Calculated properties

Formula; Symmetry; Method; Result
Ta2Mo4Ga3C3; C2/c; DFT (r2SCAN); "average net Bader charge per Ta atom 1.48 e; average net Bader charge per Mo atom 0.80 e; average net Bader charge per Ga atom -0.40 e; average net Bader charge per C atom -1.65 e"
SrTeSe3; Pnma; r2SCAN+rVV10; "average net Bader charge per Sr atom 1.53 e; average net Bader charge per Te atom 0.86 e; average net Bader charge per Se atom -0.80 e"